DFT results

We ran r²SCAN+rVV10 on the (112) Ag$_5$Cd$_3$ surface (C2/m) and found that its surface energy is 1.05 J/m2.